First-principles data

| Formula | Symmetry | Case | Functional | Remark | Result |
|---|---|---|---|---|---|
| SbTaO4 | Pnc2 | - | DFT (PBEsol) | - | formation energy -2.19 eV/atom |
| Ag2Ga2GeO6 | C2/m | at 9 GPa | HSE06 hybrid DFT | - | calculated smallest valence-to-conduction band gap at the same k-point 2.717 eV |
| VFeRhPt | Pmmm | - | r2SCAN meta-GGA | doubtful | longest Rh–neighbour distance in the first coordination sphere 2.721 Å |
| AlHg2KS4 | I222 | at 1.5 GPa | r²SCAN+rVV10+SOC | - | mean atomic volume 23.9 Å^3/atom |
| Co3Ni2Pt | P4/mmm | - | r2SCAN meta-GGA | - | frequency of the lowest Γ-point optical mode (negative values denote imaginary frequencies) 83.10 cm^-1 |
| K2SnSe3 | P-1 | -0.5% biaxial strain in the (001) plane | r2SCAN meta-GGA | - | frequency of the lowest Γ-point optical mode (negative values denote imaginary frequencies) 37.00 cm^-1; ε∞ (isotropic average) 4.175; direction-averaged n(0) 2.043 |
| GaCoFeCrC | Pmmm | - | SevenNet-0 (machine-learned potential) | - | highest phonon frequency at q = 0 for the cell used in the calculation 634.5 cm^-1; CrCo2GaC–CrFe2GaC mixing energy (P4/mmm endmembers as reference) -5.804 meV/atom |
| SnSiO4 | Cmmm | - | PBEsol on HSE06 bands + spin-orbit coupling | - | 300 K electron mobility averaged over x, y and z 321.1 cm² V⁻¹ s⁻¹; average electron mobility μe parallel to the strain plane at 300 K 347.5 cm² V⁻¹ s⁻¹; electron mobility μe normal to the strain plane at 300 K 268.5 cm² V⁻¹ s⁻¹ |
| Zn2Mg3O5 | R-3m | - | DFT (PBEsol) | - | electron effective mass m* 0.29 m0 |
| Li2O | Fm-3m | - | DFT (PBEsol) | doubtful | κl,avg (300 K) 20.88 W/m-K; orientation-averaged phonon thermal conductivity at 300 K for isotopically pure material 21.58 W/m-K |
| Zr3TiP2Se4 | Pm | - | rev-vdW-DF2 | - | mean atomic volume 21.6 Å^3/atom |
| BSe | R-3m | - | HSE06+BSE | - | binding energy Eb of the lowest-energy direct exciton 0.277 eV; lowest dipole-allowed exciton energy 3.587 eV; BSE refractive index at 589 nm 2.948 |
| GeSi7 | Cm | -2.4% biaxial strain in the (001) plane, other dimensions held | HSE06 hybrid DFT | - | calculated smallest valence-to-conduction band gap at the same k-point 1.444 eV; ΔE vs. the undeformed cell 18.05 meV/atom; ⟨σ∥⟩ (tension positive) -6.195 GPa |
| Al3BP4 | Amm2 | - | r2SCAN meta-GGA | - | formation energy -0.48 eV/atom |
| PtLaSb | F-43m | - | r2SCAN meta-GGA | - | electron effective mass m* 0.03 m0 |
| CaLiN | P42/mmc | - | N12-SX | - | calculated smallest valence-to-conduction band gap at the same k-point 2.402 eV |